Relaxed structures from a DFT study of these cases:
- H2 adsorbed on amorphous Si3N4 with 4.3 NH2 and 4.3 NH per nm², carrying the product of N-H* + CoCp2 → N-Co(C5H5)* + CpH
- the reaction Co(C5H5)* + H2 → CoH* + CpH on amorphous Si3N4 with 4.3 NH2 and 4.3 NH per nm², carrying the product of N-H* + CoCp2 → N-Co(C5H5)* + CpH
- the reaction Co(C5H5)* + H2 → CoH(C5H5)* + H* (with that H on an atom that held the fragment) on amorphous Si3N4 with 4.3 NH2 and 4.3 NH per nm², carrying the product of N-H* + CoCp2 → N-Co(C5H5)* + CpH

They can include metastable forms and reference structures, such as a clean host or a free molecule. Learned potentials proposed many of the starting structures, and made any amorphous part.

A slab (CoH28N46Si31, net moment 1 μB), relaxed in r2SCAN+rVV10 with the first 39 atoms held:
106
Lattice="10.7284 0 0 0.5929 10.8538 0 0 0 27.5" pbc="T T F"
H 2.188 4.547 6
H 5.754 2.33 6.18
H 10.494 4.26 6.169
H 3.997 7.335 6.398
H 6.981 8.052 6.418
H 3.483 2.948 6.589
H 6.258 10.457 6.727
H 5.228 4.858 6.786
Si 1.007 4.578 6.898
H 1.956 8.568 7.009
H 10.335 1.802 7.178
N 3.734 6.919 7.282
Si 5.192 1.868 7.478
N 3.711 2.662 7.536
N 8.811 6.255 7.483
H 2.967 10.382 7.474
N 5.474 0.144 7.553
H 8.732 0.884 7.606
H 11.187 8.916 7.608
N 0.959 6.191 7.706
Si 7.428 7.49 7.714
N 8.138 0.096 7.828
Si 4.791 5.75 7.882
Si 2.231 7.385 7.867
N 10.335 8.554 8.019
N 1.193 3.546 8.276
Si 10.277 6.88 8.401
N 3.258 10.443 8.433
Si 10.619 2.415 8.501
N 6.178 6.616 8.522
Si 6.696 0.455 8.708
N 6.376 2.136 8.84
Si 2.89 3.427 8.774
Si 9.291 9.658 8.783
Si 8.696 4.95 8.914
N 7.897 8.588 8.904
N 9.094 3.269 8.985
N 3.942 4.813 9.137
N 2.371 7.853 9.543
Si 2.242 0.798 9.61
N 0.523 1.14 9.568
Si 3.464 9.266 9.636
Si 7.491 3.031 9.843
N 9.786 5.973 9.795
N 7.277 4.746 9.89
N 3.066 2.263 9.994
N 4.976 8.671 9.96
Si 6.621 8.955 9.984
Si 6.407 6.191 10.197
N 7.099 10.546 10.337
N 9.64 10.504 10.316
Si 3.9 5.077 10.811
N 3.368 10.562 10.813
Si 10.509 0.27 10.91
N 4.982 6.263 11.133
Si 2.004 7.089 11.145
N 6.868 7.674 11.154
N 2.303 5.363 11.311
N 7.758 2.469 11.467
Si 10.024 5.783 11.472
Si 8.418 10.297 11.504
Si 3.62 2.455 11.624
N 4.62 3.788 11.615
Si 4.903 7.927 11.575
N 0.942 9.685 11.639
N 0.394 7.076 11.735
N 10.504 4.143 11.861
N 4.695 1.261 12.221
N 3.128 8.029 12.219
N 10.433 1.367 12.278
Si 9.402 2.799 12.287
N 8.919 8.818 12.349
Si 4.285 10.735 12.274
Si 1.439 4.291 12.423
Si 10.609 8.556 12.432
Si 6.405 1.759 12.532
H 5.012 4.071 12.506
N 8.696 6.073 12.523
N 2.186 2.702 12.568
Si 7.796 7.509 12.622
N 5.239 9.36 12.681
N 7.261 0.308 12.861
Si 2.104 9.372 12.878
H 6.187 9.675 12.879
H 8.481 5.301 13.148
Si 1.222 1.426 13.238
N 2.883 10.852 13.338
Co 4.875 7.753 13.804
H 8.075 10.817 13.782
N 6.186 2.758 13.898
N 8.947 3.26 13.894
N 6.705 7.47 13.945
N 0.834 8.767 13.891
N 1.48 5.073 13.957
H 6.768 3.552 14.11
H 2.277 5.678 14.115
H 8.427 2.585 14.441
H 5.291 2.774 14.359
H 9.763 3.533 14.432
H 4.53 6.541 14.626
H 0.946 8.015 14.558
H 6.98 6.834 14.684
N 0.738 1.891 14.828
H 1.346 4.471 14.759
H 10.671 1.378 15.188
H 1.487 1.819 15.507

A slab (CoH28N46Si31, net moment 3 μB), relaxed in r2SCAN+rVV10 with the first 39 atoms held:
106
Lattice="10.7284 0 0 0.5929 10.8538 0 0 0 27.5" pbc="T T F"
H 2.188 4.547 6
H 5.754 2.33 6.18
H 10.494 4.26 6.169
H 3.997 7.335 6.398
H 6.981 8.052 6.418
H 3.483 2.948 6.589
H 6.258 10.457 6.727
H 5.228 4.858 6.786
Si 1.007 4.578 6.898
H 1.956 8.568 7.009
H 10.335 1.802 7.178
N 3.734 6.919 7.282
Si 5.192 1.868 7.478
N 3.711 2.662 7.536
N 8.811 6.255 7.483
H 2.967 10.382 7.474
N 5.474 0.144 7.553
H 8.732 0.884 7.606
H 11.187 8.916 7.608
N 0.959 6.191 7.706
Si 7.428 7.49 7.714
N 8.138 0.096 7.828
Si 4.791 5.75 7.882
Si 2.231 7.385 7.867
N 10.335 8.554 8.019
N 1.193 3.546 8.276
Si 10.277 6.88 8.401
N 3.258 10.443 8.433
Si 10.619 2.415 8.501
N 6.178 6.616 8.522
Si 6.696 0.455 8.708
N 6.376 2.136 8.84
Si 2.89 3.427 8.774
Si 9.291 9.658 8.783
Si 8.696 4.95 8.914
N 7.897 8.588 8.904
N 9.094 3.269 8.985
N 3.942 4.813 9.137
N 2.371 7.853 9.543
Si 2.249 0.802 9.606
N 0.53 1.142 9.569
Si 3.46 9.267 9.64
Si 7.493 3.03 9.845
N 9.793 5.968 9.788
N 7.275 4.748 9.895
N 3.073 2.264 9.993
N 4.974 8.666 9.978
Si 6.626 8.941 10
Si 6.41 6.2 10.218
N 7.106 10.537 10.34
N 9.655 10.508 10.306
Si 3.91 5.075 10.819
N 3.383 10.571 10.808
Si 10.527 0.258 10.911
Si 2 7.078 11.116
N 4.991 6.265 11.204
N 6.883 7.668 11.176
N 2.304 5.348 11.291
N 7.768 2.457 11.466
Si 10.042 5.76 11.456
Si 8.438 10.288 11.493
Si 3.629 2.444 11.623
N 4.629 3.777 11.609
Si 4.815 7.938 11.586
N 0.966 9.678 11.642
N 0.408 7.054 11.735
N 10.523 4.119 11.829
N 3.105 8.022 12.139
N 4.707 1.246 12.223
N 10.443 1.353 12.28
Si 9.42 2.79 12.279
N 8.96 8.813 12.314
Si 4.285 10.728 12.275
Si 1.452 4.272 12.41
Si 10.637 8.547 12.42
Si 6.421 1.74 12.527
H 5.047 4.039 12.494
N 8.716 6.048 12.496
N 2.196 2.685 12.574
Si 7.858 7.504 12.612
N 5.218 9.311 12.698
H 6.188 9.629 12.742
N 7.255 0.274 12.855
Si 2.131 9.337 12.89
Si 1.231 1.402 13.24
H 8.51 5.3 13.152
N 2.898 10.833 13.338
H 8.11 10.808 13.774
N 6.21 2.751 13.884
N 8.983 3.264 13.888
N 0.843 8.755 13.886
N 1.494 5.024 13.955
N 6.911 7.535 14.022
H 6.818 3.522 14.109
H 2.036 5.869 14.07
H 5.339 2.744 14.388
H 9.799 3.581 14.402
Co 5.173 8.176 14.432
H 8.497 2.584 14.458
H 0.948 8.054 14.605
N 0.756 1.848 14.837
H 1.559 4.43 14.768
H 7.435 7.209 14.83
H 10.656 1.373 15.172
H 3.816 8.089 15.222
H 1.49 1.7 15.52
